{"compound": "amorphous HfO2 film surface with an areal OH density of 6.7/nm²", "system": "reaction O-H* + HfCpCl3 → O-Hf(C5H5)Cl2* + HCl (HfCpCl3 = trichloro(cyclopentadienyl)hafnium) at a full inhibitor layer of (dimethylamino)trimethylsilane (bound by SiMe3(NMe2) + H* → SiC3H9* + C2H7N; 2.5 per nm²), in-plane cell area 1.19 nm², pressure of the gas 10 Pa", "method": "transition-state theory on optB88-vdW//r²SCAN+rVV10", "remark": "not checked against measurements; from a constrained structure, not a true saddle; one patch of a glass that a learned potential made; with estimated vibrations", "Arrhenius activation energy of the reaction from the adsorbed state at 250 °C [eV]": 1.45, "log10 of the reaction probability per impingement at T = 250 °C": -12.7}
{"compound": "clean Ru(0001) surface", "system": "reaction Ru(EtCp)2 → C14H17Ru* + H* (by C-H scission; Ru(EtCp)2 = bis(ethylcyclopentadienyl)ruthenium) at a full inhibitor layer of (dimethylamino)dimethyl(3,3,3-trifluoropropyl)silane (bound by SiMe2(C2H4CF3)(NMe2) → SiC7H15NF3* + ½ H2; 1.9 per nm²), in-plane cell area 1.57 nm², pressure of the gas 10 Pa", "method": "transition-state theory on rev-vdW-DF2//r²SCAN+rVV10", "remark": "not checked against measurements; an unconfirmed saddle; may include the layer's own decomposition; other bonds change too; the inhibitors move aside, over an unknown barrier; the true top may be higher; with estimated vibrations", "log10 of the reaction probability per impingement at T = 250 °C": 0.0}
{"compound": "amorphous InGaZnO4 film surface with an areal OH density of 6.9/nm²", "system": "reaction RuCp2 → Ru(C5H5)* + C5H5* (RuCp2 = bis(cyclopentadienyl)ruthenium), surface cell area 1.16 nm²", "method": "optB88-vdW//r²SCAN+rVV10", "remark": "r2SCAN+rVV10 missed its lab check on barriers; one patch of a glass that a learned potential made; other bonds change too; the saddle may be that of another motion; the slab has a lower form", "transition-state energy relative to the adsorbed state [eV]": 2.42, "ETS − E(separated reactants) [eV]": 1.35}
{"compound": "β-Mo2N-type W2N(001), tetragonal, bare", "system": "bis(ethylcyclopentadienyl)ruthenium adsorbed on a full inhibitor layer of (dimethylamino)trimethylsilane (bound by SiMe3(NMe2) → SiC5H14N* + ½ H2; 2.0 per nm²), less one molecule per cell,, surface cell area 1.46 nm²", "method": "transition-state theory on optB88-vdW//r²SCAN+rVV10", "remark": "not checked against measurements; its electronic state is in doubt; the slab has a lower form; with estimated vibrations", "Arrhenius activation energy Ea,des for desorption of the intact molecule, T = 250 °C [eV]": 1.12, "lg(k_des/s⁻¹), molecular desorption, T = 150 °C": 6.2, "lg(k_des/s⁻¹), molecular desorption, T = 250 °C": 8.8, "lg(k_des/s⁻¹), molecular desorption, T = 350 °C": 10.5}
{"compound": "amorphous SiO2 film surface with an areal OH density of 4.1/nm²", "system": "reaction O-[C3H9Si]* + Al(iBu)3 → O-Al(iBu)2* + [C3H9Si]iBu (Al(iBu)3 = triisobutylaluminium) at a full inhibitor layer of (dimethylamino)trimethylsilane (bound by SiMe3(NMe2) + H* → SiC3H9* + C2H7N; 2.8 per nm²), surface cell area 1.45 nm²", "method": "optB88-vdW//r²SCAN+rVV10", "remark": "not checked against measurements; from a constrained structure, not a true saddle; one patch of a glass that a learned potential made; the slab has a lower form", "ETS − E(separated reactants) [eV]": 1.28, "transition-state energy relative to the adsorbed state [eV]": 2.29}
{"compound": "Ge(100)-(2×1), with one H on each dimer atom", "system": "reaction Ge-H* + MoCl5 → Ge-MoCl4* + HCl, 1.28 nm² cell, gas at 10 Pa", "method": "transition-state theory on HSE06-D3(BJ)//r²SCAN+rVV10", "remark": "r2SCAN+rVV10 missed its lab check on sticking probabilities; an electron probably moves on adsorption; its electronic state is in doubt", "Arrhenius activation energy of the reaction from the adsorbed state at 250 °C [eV]": 0.41, "log10 of the rate constant from the adsorbed state in s⁻¹ at 250 °C": 9.4}
{"compound": "clean Cu(111) surface", "system": "reaction SiH3(NSi2H6) → SiH2(NSi2H6)* + H* at a full inhibitor layer of butanethiol (bound by BuSH → C4H9S* + ½ H2; 6.1 per nm²), less one molecule per cell,, in-plane cell area 1.48 nm², pressure of the gas 10 Pa", "method": "transition-state theory on optB88-vdW//r²SCAN+rVV10", "remark": "not checked against measurements; assumes that the H is carried off; from a constrained structure, not a true saddle; the top may be a constrained point on the way into the layer; with estimated vibrations", "log10 of the net rate per site in s⁻¹ at 150 °C, ignoring competing reactions": -8.5, "log10 of the net rate per site in s⁻¹ at 250 °C, ignoring competing reactions": -7.3, "log10 of the net rate per site in s⁻¹ at 350 °C, ignoring competing reactions": -6.4}
{"compound": "β-Si3N4(0001) terminated with 6.0 Cl/nm² and 6.0 NH/nm²", "system": "reaction Cl* + RuO4 → RuO4Cl* (bound by one of its O in the place of that Cl), in-plane cell area 1.50 nm², pressure of the gas 10 Pa", "method": "transition-state theory on HSE06-D3(BJ)//r²SCAN+rVV10", "remark": "r2SCAN+rVV10 missed its lab check on sticking probabilities; a lower path may exist", "Arrhenius activation energy of the reaction from the adsorbed state at 250 °C [eV]": 1.96, "log10 of the rate constant from the adsorbed state in s⁻¹ at 250 °C": -7.4, "log10 of the one-way (forward) rate per site in s⁻¹ at 250 °C, with no reverse reaction": -16.0}
{"compound": "hydroxylated monoclinic ZrO2(-111), with 4.5 bridging OH per nm²", "system": "reaction [C5H7O2]* + Zr(NMe2)4 → NMe2* + [C5H7O2]Zr(NMe2)3* (Zr(NMe2)4 = tetrakis(dimethylamido)zirconium) at a full inhibitor layer of acetylacetone (enol) (bound by Hacac + OH* → C5H7O2* + H2O; 3.0 per nm²), 1.33 nm² cell", "method": "optB88-vdW//r²SCAN+rVV10", "remark": "not checked against measurements; a higher saddle may lie on the way; an unconfirmed saddle", "ETS − E(separated reactants) [eV]": 1.71, "transition-state energy relative to the adsorbed state [eV]": 2.56}
{"compound": "native oxide of Co metal (wurtzite CoO(0001) model, 5.7 bridging OH groups per nm²)", "system": "reaction O-H* + Ru(cymene)(chd) → O-Ru(cymene)(chd·H)* (Ru(cymene)(chd) = (1,3-cyclohexadiene)(p-cymene)ruthenium), surface cell area 1.40 nm²", "method": "r²SCAN+rVV10", "d_H-C (new bond, product state) [angstrom]": 1.10, "d_Ru-O (new bond, product state) [angstrom]": 2.12}
{"compound": "clean W(110) surface", "system": "reaction [C8H18O3P]H* + MoCl5 → [C8H18O3P]MoCl4* + HCl at a full inhibitor layer of octylphosphonic acid (bound by OctPO3H2 → PC8H18O3* + ½ H2; 5.4 per nm²), in-plane cell area 1.48 nm², pressure of the gas 10 Pa", "method": "transition-state theory on optB88-vdW//r²SCAN+rVV10", "remark": "not checked against measurements; each molecule is taken to wait as the bound ion; from a constrained structure, not a true saddle; the adsorbed precursor is ionized, so this holds only at about one per cell; the final products' energy is unknown; with estimated vibrations", "log10 of the net rate per site in s⁻¹ at 250 °C, ignoring competing reactions": -23.3, "log10 of the net rate per site in s⁻¹ at 400 °C, ignoring competing reactions": -16.5, "log10 of the net rate per site in s⁻¹ at 550 °C, ignoring competing reactions": -13.7}
{"compound": "pristine TiN(100)", "system": "reaction Ru(tmm)(CO)3 → Ru(tmm)(CO)2* + CO* (Ru(tmm)(CO)3 = tricarbonyl(trimethylenemethane)ruthenium) at a full inhibitor layer of 1,3-dimethylimidazol-2-ylidene (bound by IMe → C5H7N2* + ½ H2; 3.4 per nm²), in-plane cell area 1.78 nm², pressure of the gas 10 Pa", "method": "transition-state theory on rev-vdW-DF2//r²SCAN+rVV10", "remark": "not checked against measurements; an unconfirmed saddle; its electronic state is in doubt; with estimated vibrations", "Arrhenius activation energy of the reaction from the adsorbed state at 250 °C [eV]": 1.19, "log10 of the rate constant from the adsorbed state in s⁻¹ at 250 °C": -0.2, "log10 of the one-way (forward) rate per site in s⁻¹ at 250 °C, with no reverse reaction": -8.9}
{"compound": "hydrogen-terminated silicon (110) surface with one H atom on each topmost Si", "system": "HfCl4 adsorbed, surface cell area 1.25 nm²", "method": "ωB97M-V//r²SCAN+rVV10", "remark": "not checked against measurements", "molecular adsorption energy (negative if bound) [eV]": -0.46}
{"compound": "amorphous RuO2 film on Ru(0001) bearing 3.8 OH/nm² (model of the native oxide on Ru)", "system": "reaction O-H* + Ru(EtCp)2 → O-Ru(EtCp)* + EtCpH (Ru(EtCp)2 = bis(ethylcyclopentadienyl)ruthenium) at a full inhibitor layer of pyridine (bound by pyridine → pyridine*; 1.9 per nm²), less one molecule per cell,, in-plane cell area 1.57 nm², pressure of the gas 10 Pa", "method": "transition-state theory on optB88-vdW//r²SCAN+rVV10", "remark": "not checked against measurements; its electronic state is in doubt; one patch of a glass that a learned potential made; with estimated vibrations", "log10 of the net rate per site in s⁻¹ at 150 °C, ignoring competing reactions": -11.6, "log10 of the net rate per site in s⁻¹ at 250 °C, ignoring competing reactions": -5.9, "log10 of the net rate per site in s⁻¹ at 350 °C, ignoring competing reactions": -3.6}
{"compound": "amorphous Al2O3 bearing 7.2 fluorine atoms per square nanometer", "system": "reaction Ru(tmm)(CO)3 → Ru(tmm)(CO)2* + CO (Ru(tmm)(CO)3 = tricarbonyl(trimethylenemethane)ruthenium) at a full inhibitor layer of aniline (bound by aniline → aniline*; 0.9 per nm²), surface cell area 1.11 nm²", "method": "rev-vdW-DF2//r²SCAN+rVV10", "remark": "not checked against measurements; one patch of a glass that a learned potential made; the slab has a lower form", "final-state energy with products adsorbed, relative to reactants at infinite separation [eV]": 1.00, "reaction energy between isolated reactants and isolated products [eV]": 1.20}
{"compound": "hydroxylated rutile SnO2(110) carrying 4.7 terminal OH per nm² and 4.7 bridging OH per nm²", "system": "reaction O-[C3H9Si]* + HfCl4 → O-HfCl3* + [C3H9Si]Cl at a full inhibitor layer of (dimethylamino)trimethylsilane (bound by SiMe3(NMe2) + H* → SiC3H9* + C2H7N; 2.3 per nm²), in-plane cell area 1.29 nm², pressure of the gas 10 Pa", "method": "transition-state theory on HSE06-D3(BJ)//r²SCAN+rVV10", "remark": "not checked against measurements; from a constrained structure, not a true saddle; sensitive to the slab's thickness; the top may be a constrained point on the way into the layer; with estimated vibrations", "Arrhenius activation energy of the reaction from the adsorbed state at 250 °C [eV]": 1.19, "log10 of the rate constant from the adsorbed state in s⁻¹ at 250 °C": 0.2, "log kb (base 10, backward reaction, s⁻¹) at 250 °C": 0.7, "log10 of the reaction probability per impingement at T = 250 °C": -13.3}
{"compound": "bare c-TaN(100) (distorted)", "system": "reaction Ta(NMe2)5 → Ta(NMe2)4* + NMe2* (Ta(NMe2)5 = pentakis(dimethylamido)tantalum), in-plane cell area 1.54 nm², pressure of the gas 10 Pa", "method": "transition-state theory on rev-vdW-DF2//r²SCAN+rVV10", "remark": "this method missed its lab check on sticking probabilities; a higher saddle may lie on the way; a structure isn't fully relaxed; its electronic state is in doubt; the adsorbed molecule has a nearly broken bond; the ideal slab's distortion is peculiar to this cell; the saddle covers only part of the step; the saddle may be that of another motion", "log10 of the net rate per site in s⁻¹ at 150 °C, ignoring competing reactions": 4.1, "log10 of the net rate per site in s⁻¹ at 250 °C, ignoring competing reactions": 4.1, "log10 of the net rate per site in s⁻¹ at 350 °C, ignoring competing reactions": 4.0, "log10 of the net rate per site in s⁻¹ at 450 °C, ignoring competing reactions": 4.0}